[B3LYP] Fr4HgAsP (space group P21/m) (remark: doubtful: it includes the strain energy of another functional's geometry): energy of mixing from Fr4HgP2 and Fr4HgAs2 in the R-3m structure = 0.314 meV/atom